DFT results

LiNi2Si (space group Fm-3m), r2SCAN structure
functional: PBEsol + Boltzmann transport with a constant mean free path
remark: the same calculation in r2SCAN missed its lab check
ordinary Hall effect (OHE) coefficient at 295 K (weak field, negative for electrons): 0.109 ×10⁻¹⁰ m³/C